According to optB88-vdW, Pd4MgAl3 in Im-3m (remark: doubtful: it includes the strain energy of another functional's geometry) has a mixing energy relative to PdAl and PdMg in the Pm-3m structure of -25.40 meV/atom.